First-principles data

Task: estimate the PET-OMAD-S (machine-learned potential) result for Ba2TeH2 [I4/mmm, tetragonal].
Answer: lowest optical phonon at the zone centre (negative if imaginary) 72.70 cm⁻¹